Calculated properties

Compound	Symmetry	System	Functional	Remark	E_f [eV]
Hf5Ge3	P63/mcm	neutral Ge vacancy, Ge-rich	r2SCAN	-	4.04
orthorhombic BeSnAsP	#24	neutral missing tin atom (VSn), Sn-rich	r2SCAN	ends as As on Sn's site beside a vacancy of As	2.11
tetragonal V2Ru3Zn	#123	neutral missing vanadium atom (Va_V), V-rich	r2SCAN	-	2.47
orthorhombic BaAg2Te2	#62	neutral missing barium atom (VBa), Ba-rich	r2SCAN+rVV10	-	5.08
CsBC3ClF9	P213	neutral Cl vacancy, Cl-rich	r2SCAN	-	3.56
wurtzite BP	P63mc	neutral B vacancy, B-rich	r2SCAN	-	4.39
GdOBr	P4/nmm	neutral Gd vacancy, Gd-rich	r2SCAN+rVV10	-	13.40
tetragonal ZrVGe	#139	neutral missing vanadium atom (Va_V), V-rich	r2SCAN	-	2.44
hexagonal Ba5Ga5Sn	#187	neutral missing barium atom (VBa), Wyckoff 2i (2/3, 1/3, 0.21), μ_Ba at the Ba-rich limit	r2SCAN	-	1.05
hexagonal SiO2 (silica)	#180	neutral missing oxygen atom (VO), O-rich	r2SCAN	-	5.81
strontium hexagallate magnetoplumbite	-	neutral missing gallium atom (VGa), Wyckoff site 12k, x = 0.17, y = 0.34, z = 0.11, gallium-rich growth	r2SCAN	-	8.19
orthorhombic LaCrSe3	#62	neutral missing chromium atom (VCr), Cr-rich	r2SCAN	-	2.91
tetragonal YFe2Ge2	#139	neutral missing yttrium atom (VY), Y-rich	r2SCAN	-	4.26
monoclinic SrGa4O7	#15	neutral missing strontium atom (VSr), Sr-rich	r2SCAN	-	11.18
orthorhombic Ti3Al (trititanium aluminide)	#59	neutral missing aluminum atom (VAl), Al-rich	r2SCAN	-	3.85
Sc2Hf3N4	P-3m1	neutral Hf vacancy, site 1a at 0 0 0, Hf-rich	r2SCAN	-	3.50
cubic Ba4Ir6O19	#197	neutral missing iridium atom (VIr), Ir-rich	r2SCAN	-	4.63
monoclinic NiCo2Se4	-	neutral missing nickel atom (VNi), Ni-rich	r2SCAN	-	0.19
antiperovskite Ba3SnO	Pm-3m	neutral O vacancy, O-rich	r2SCAN+rVV10	-	6.93
orthorhombic BaCoOS	#63	neutral missing cobalt atom (VCo), Co-rich	r2SCAN	-	1.45
La6Mg23Sb	Fm-3m	neutral Sb vacancy, Sb-rich	r2SCAN	-	3.51
tetragonal VPd6Cu	#123	neutral missing vanadium atom (Va_V), V-rich	r2SCAN	-	2.56
monoclinic Al2Ge2O7	#15	neutral missing oxygen atom (VO), Wyckoff position 4e at (0, 0.67, 0.25), O-rich limit	r2SCAN	-	3.55
C5A3 (pentacalcium trialuminate)	-	neutral missing oxygen atom (VO), Wyckoff position 4a at (0, 0.13, 0.67), O-rich limit	r2SCAN	-	6.38
Cd2SeS	I-42d	neutral Se vacancy, Se-rich	r2SCAN+rVV10	-	3.01
orthorhombic Y2TiO5	#62	neutral missing yttrium atom (VY), 4c site (0.14, 0.25, 0.56), under Y-rich conditions	r2SCAN	-	14.09
Ba2CrO4	Pnma	neutral O vacancy, site 8d at 0.19 0.0 0.65, O-rich	r2SCAN+U	-	5.19
monoclinic SiS2 (silicon disulfide)	#14	neutral missing silicon atom (VSi), Si-rich	r2SCAN+rVV10	-	4.60
orthorhombic La2CuMnSe5	#36	neutral missing lanthanum atom (VLa), Wyckoff position 4a at (0, 0.12, 0), La-rich limit	r2SCAN	-	6.58
TiSnO4	Cm	neutral O vacancy, site 2a at 0.91 0 0.19, O-rich	r2SCAN	-	4.24
triclinic NaNd(SO4)2	#2	neutral missing oxygen atom (VO), 2i site at (0.25, 0.25, 0.62), O-rich conditions	r2SCAN	-	2.98
orthorhombic Ba3SiI2	#70	neutral missing barium atom (VBa), 32h site at (0.11, 0.36, 0.22), Ba-rich conditions	r2SCAN+rVV10	-	2.80